Computed values

Hf2TiGeO8 in Cmmm, point defect Si(Ge), substituted fraction x = 1/4 by optPBE-vdW (remark: doubtful: it includes the strain energy of another functional's geometry) -> substitution energy -2.47 eV
orthorhombic MgGeN2 in Pna2_1, Ge-site vanadium, substituted fraction x = 1/8 by HSE06 -> substitution energy -1.50 eV
Ca5P8 in C2/m, point defect K(Ca) (site 1 of 3), substituted fraction x = 1/10 by r²SCAN -> substitution energy 2.91 eV
In7GaAs5Sb3 in Pm, point defect Ge(As) (site 4 of 5), substituted fraction x = 1/10 by PET-MAD-S 1.6 (machine-learned potential) -> substitution energy 1.08 eV
TaNb3P4 in Cm, point defect Zr(Ta) (site 2 of 2), substituted fraction x = 1/4 by SCAN+rVV10 (remark: doubtful: it includes the strain energy of another functional's geometry) -> substitution energy -0.51 eV
InGa2BAs4 in R3m, point defect Hg(In), substituted fraction x = 1/4 by AM05 (remark: doubtful: it includes the strain energy of another functional's geometry) -> substitution energy 0.08 eV
tetragonal Fe2B in I4/mcm, point defect Cd(Fe), substituted fraction x = 1/16 by PBEsol -> substitution energy 3.07 eV
pyrite-type PbO2 in Pa-3, Sb substituting for Pb, 1 in 8 by r²SCAN+rVV10 (remark: doubtful) -> substitution energy -2.49 eV
Nb4RhPt3 in P4/mmm, point defect Zr(Nb) (next to 4 Nb and 8 Pt), substituted fraction x = 1/16 by HSE06 (remark: doubtful) -> substitution energy -0.29 eV
Ni2AuSn in I4/mmm, point defect As(Sn), substituted fraction x = 1/8 by HSE06 (remark: doubtful) -> substitution energy 0.57 eV
inverse trirutile WV2O6, point defect Mn(V), substituted fraction x = 1/8 by r²SCAN -> substitution energy 1.47 eV
ZnCdTe2 in R3m, point defect In(Zn), substituted fraction x = 1/7 by PBEsol (remark: doubtful) -> substitution energy 0.73 eV
Si11C3 in Cm, point defect Sb(Si) (site 7 of 11), substituted fraction x = 1/33 by HSE06 (remark: doubtful: it includes the strain energy of another functional's geometry) -> substitution energy 1.59 eV
MAX-phase Ti2GaC, point defect Pb(Ti), substituted fraction x = 1/16 by r²SCAN -> substitution energy 5.03 eV
CrPt6Ga in P4/mmm, point defect Al(Ga), substituted fraction x = 1/4 by r²SCAN -> substitution energy -1.05 eV
TiSn3S8 in P-3m1, point defect N(S) (site 3 of 4), substituted fraction x = 1/24 by rev-vdW-DF2 -> substitution energy 2.81 eV
KNa2Cu3P2 in R-3m, Mg substituting for Na, 1 in 8 by HSE06 (remark: doubtful: it includes the strain energy of another functional's geometry) -> substitution energy 1.08 eV
BaSrSn2Se4 in P2/m, point defect Bi(Se) (next to 1 Ba, 3 Sn and 2 Sr), substituted fraction x = 1/16 by LDA (remark: doubtful: it includes the strain energy of another functional's geometry) -> substitution energy 2.49 eV
Bi2InSb3Te9 in P3m1, Sn substituting for Bi (site 1 of 2), 1 in 6 by SevenNet-0+D3(BJ) (machine-learned potential) -> substitution energy -0.10 eV
chalcopyrite CuAlSe2, point defect Br(Se), substituted fraction x = 1/16 by r²SCAN+D3(BJ) -> substitution energy 2.03 eV
MgCd2Hg4Te7 in P1, point defect Al(Hg) (site 2 of 4), substituted fraction x = 1/8 by MACE-MPA-0 (machine-learned potential) -> substitution energy -0.25 eV
Mg4STe3 in Pmm2, point defect Cl(S), substituted fraction x = 1/4 by r²SCAN -> substitution energy 1.59 eV
NiAl3 in Pmmm, point defect Zn(Ni), substituted fraction x = 1/8 by PET-OMat-S (machine-learned potential) -> substitution energy 1.41 eV
Sr3Al2As4 in C2/c, point defect Ni(Al), substituted fraction x = 1/8 by r²SCAN -> substitution energy 2.19 eV
6R-TaSe2, point defect Ba(Ta) (site 2 of 2), substituted fraction x = 1/8 by HSE06+D3(BJ) -> substitution energy 2.96 eV
CdGeP2 chalcopyrite, point defect Cl(P), substituted fraction x = 1/16 by PBEsol -> substitution energy 0.19 eV
K3Au3As2 in R-3m, point defect Cd(Au), substituted fraction x = 1/12 by HSE06 (remark: doubtful: it includes the strain energy of another functional's geometry) -> substitution energy 1.05 eV
Cs2SrCdAs2 in P-4m2, point defect Ra(Cs), substituted fraction x = 1/8 by r²SCAN -> substitution energy 0.02 eV
chalcopyrite-type ZnSiP2, point defect Bi(Si), substituted fraction x = 1/8 by PBEsol -> substitution energy 2.40 eV
Gd2ZnO4 in C2/m, point defect Ag(Zn), substituted fraction x = 1/4 by HSE06 -> substitution energy 3.41 eV
γ-Li3PS4, point defect I(S) (site 2 of 3), substituted fraction x = 1/16 by r²SCAN+D3(BJ)-ATM -> substitution energy 1.28 eV
TaW7 in P-4m2, point defect Ti(Ta), substituted fraction x = 1/4 by PBEsol -> substitution energy -0.10 eV